Q: What does PBE give for CaZnSe2 [P3m1]?
A: The static permittivity is 10.